Simulation summary

bare Mo(110) versus β-Si3N4(0001) with 6.0 OH and 6.0 NH per nm², initial uptake of MoCl5 after the inhibitor aniline (100 Pa; a layer with a one-molecule gap in each cell wherever it stays), precursor at 10 Pa by transition-state theory on optB88-vdW//r²SCAN+rVV10 (no better than guessing on published processes) (remark: r2SCAN+rVV10 missed its lab check on sticking probabilities; first steps on ideal surfaces, not a film's selectivity; the slab has a lower form; this approach missed its lab check on selectivity; uptake on Mo(110) may be too high; uptake on hydroxylated Si3N4 may be too high) => lg of the uptake rate on Mo(110) relative to that on hydroxylated Si3N4, at 400 °C 4.2, lg of the uptake rate on Mo(110) relative to that on hydroxylated Si3N4, at 550 °C 4.2